Simulation summary

orthorhombic IrGe (space group Pnma) | PBEsol (remark: doubtful) | n at 589 nm: 3.395
CrSCl, two-dimensional structure, two layers, turned 180°, Cl over Cl | LDA (remark: doubtful) | VBM depth below vacuum: 6.33 eV
tetragonal TaNbS (space group P4mm), 1 + 1 superlattice | HSE06+D3(BJ) | calculated VBM–CBM gap: 0.00 eV
trigonal Hf2NiCu3AlGa (space group P3m1), 1 + 1 superlattice | r2SCAN | calculated VBM–CBM gap: 0.00 eV